Sc6SnSe5 (space group C2/m), neutral Se vacancy (site 1 of 3), 36-atom cell | r2SCAN | average nearest-neighbor outward relaxation at the defect site 0.043 Å | maximum atomic displacement in the host lattice 0.075 Å
ordered Hf3.5Zr0.5N3 (space group No. 6), neutral missing nitrogen atom (site 5 of 6), 28-atom cell | r2SCAN | average nearest-neighbor outward relaxation at the defect site 0.022 Å | maximum atomic displacement in the host lattice 0.117 Å
ordered Ge0.125Si0.875 (space group No. 160), neutral silicon antisite on the germanium site (site 1 of 2), 48-atom cell | r2SCAN | average nearest-neighbor outward relaxation at the defect site -0.033 Å | maximum atomic displacement in the host lattice 0.034 Å
BrPZn2 (space group No. 115), neutral missing bromine atom, 32-atom cell | r2SCAN | average nearest-neighbor outward relaxation at the defect site -0.079 Å | maximum atomic displacement in the host lattice 0.080 Å
ordered Cd0.5Zn0.5O (space group No. 115), neutral missing oxygen atom (next to 4 Cd), 32-atom cell | r2SCAN | average nearest-neighbor outward relaxation at the defect site -0.258 Å | maximum atomic displacement in the host lattice 0.258 Å
CoPdPtV (space group No. 119), neutral platinum antisite on the palladium site, 32-atom cell | r2SCAN (remark: doubtful) | average nearest-neighbor outward relaxation at the defect site -0.003 Å | maximum atomic displacement in the host lattice 0.016 Å
Au3HfNaTe4 (space group No. 215), neutral missing gold atom, 36-atom cell | r2SCAN | average nearest-neighbor outward relaxation at the defect site -0.078 Å | maximum atomic displacement in the host lattice 0.111 Å
Al11NbTi4 (space group No. 99), neutral missing titanium atom (site 4 of 4), 64-atom cell | r2SCAN | average nearest-neighbor outward relaxation at the defect site -0.037 Å | maximum atomic displacement in the host lattice 0.070 Å
Chevrel phase PuMo6Se8 (space group R-3), neutral Se vacancy (3-fold site), 30-atom cell | PBEsol | average nearest-neighbor outward relaxation at the defect site -0.048 Å | maximum atomic displacement in the host lattice 0.096 Å
Au2MoNi (space group No. 99), neutral nickel antisite on the gold site (next to 8 Au and 4 Ni), 32-atom cell | r2SCAN | average nearest-neighbor outward relaxation at the defect site -0.063 Å | maximum atomic displacement in the host lattice 0.097 Å
Co5Se8 (space group No. 119), neutral missing cobalt atom (6-fold site), 26-atom cell | r2SCAN | average nearest-neighbor outward relaxation at the defect site 0.002 Å | maximum atomic displacement in the host lattice 0.380 Å
AlNbO7Sc2 (space group No. 8), neutral niobium antisite on the scandium site, 33-atom cell | HSE06 | average nearest-neighbor outward relaxation at the defect site 0.020 Å | maximum atomic displacement in the host lattice 0.147 Å
barium iron tantalate (space group No. 225), neutral iron antisite on the tantalum site, 40-atom cell | r2SCAN (remark: not the ground state) | average nearest-neighbor outward relaxation at the defect site -0.049 Å | maximum atomic displacement in the host lattice 0.057 Å
La6Ge2AsTe3 (space group P-1), neutral La vacancy (next to 1 As, 2 Ge and 3 Te), 36-atom cell | r2SCAN | average nearest-neighbor outward relaxation at the defect site 0.091 Å | maximum atomic displacement in the host lattice 0.155 Å
CoPd2Ni2 (space group I4/mmm), neutral Pd vacancy, 25-atom cell | r2SCAN | average nearest-neighbor outward relaxation at the defect site -0.047 Å | maximum atomic displacement in the host lattice 0.127 Å
Ni3InSn5 (space group P6/mmm), neutral Sn vacancy (next to 6 Ni), 27-atom cell | r2SCAN | average nearest-neighbor outward relaxation at the defect site 0.041 Å | maximum atomic displacement in the host lattice 0.062 Å